HCl adsorbed on an α-cristobalite SiO2(101) slab carrying 4.9 NH2 per nm², associative (non-dissociative) adsorption at 0.61 nm⁻² by r²SCAN+rVV10 (remark: the surface is metastable, as it has a lower form; at best metastable, as a reacted form is lower in r2SCAN+rVV10) => surface distortion energy 0.04 eV, adsorbate preparation energy 0.01 eV, interaction energy between the distorted adsorbate and distorted surface -0.50 eV, change in nonlocal dispersion energy on adsorption -0.13 eV, ZPE change on adsorption 0.05 eV, highest normal-mode wavenumber of the adsorbate in the harmonic approximation 2576 cm-1